compound & symmetry & functional & result \\
\hline
delafossite LaCuO2 & R-3m & HSE06 & theoretical VBM–CBM gap 3.91 eV \\
(111)-oriented IrGe$_{2}$ surface & Fm$\bar{3}$m, #225 & r2SCAN & r²SCAN ΔE$_{ads}$(H) -0.32 eV \\
Li$_{3}$AlSb$_{2}$ & Cmce, #64 & r2SCAN+rVV10 & shear modulus μ 27 GPa; Young modulus 64 GPa \\
BaThAl & R$\bar{3}$m, #166 & r2SCAN+rVV10 & incompressibility 25 GPa \\